compound, space group, case, theory, remark, result
wurtzite gallium nitride, P63mc, "diffusion of gallium-site boron via gallium vacancies, path: the lowest for long-range travel, charge -3", DFT-r2SCAN, a rival form or path lies close; not checked against measurements, lowest principal value of the saddle's elastic dipole less the ground state's orientation average (positive if it expands the crystal) 2.7 eV; middle principal value of the saddle's elastic dipole less the ground state's orientation average (positive if it expands the crystal) 6.6 eV; highest principal value of the saddle's elastic dipole less the ground state's orientation average (positive if it expands the crystal) 14.6 eV
single gas-phase pair of neutral Zn and Au atoms, -, "lowest electronic state found, classical scattering by the repulsive part of the potential, by centre-of-mass energy", scalar-relativistic PBE0, not checked against measurements, momentum-transfer cross section (at 100 eV) 4.67 Å²; momentum-transfer cross section (at 300 eV) 3.00 Å²; momentum-transfer cross section (at 1000 eV) 1.69 Å²; momentum-transfer cross section (at 3000 eV) 0.947 Å²
otherwise H-passivated (110) surface of Si, -, "band of the antisymmetric Si-Cl stretch of Cl bonded to Si (one mode per cell) at the reacting site after the step SiHCl3(g) → SiHCl2* + Cl* (at two bonded surface atoms (bare Si and bare Si)), 1.3 nm² cell", DFT-PBEsol, the product may have lower forms, harmonic wavenumber 552 cm-1
O at the Σ5 symmetric tilt GB in bcc Mo with boundary plane (210) and tilt axis [001], -, "interstitial, 1.13 solute atoms per nm²", DFT-r2SCAN, -, "shortest O-Mo distance 2.03 Å; Bader charge of the O solute -1.25 e; expansion normal to the boundary, relative to the clean one 0.06 Å"